Compound & Case & Method & Remark & Total cross section for ionization by electron impact at 12 eV [Å²] & Total cross section for ionization by electron impact at 15 eV [Å²] & Total cross section for ionization by electron impact at 20 eV [Å²] & Total cross section for ionization by electron impact at 30 eV [Å²] & Total cross section for ionization by electron impact at 50 eV [Å²] & Total cross section for ionization by electron impact at 70 eV [Å²] \\
\hline
gaseous MoF3Cl3 & name: trichlorotrifluoromolybdenum & binary-encounter-Bethe (BEB) theory on G0W0 levels//ωB97X-D3(BJ) & not checked against measurements & 0.0231 & 1.37 & 4.96 & 10.5 & 15.6 & 17.1 \\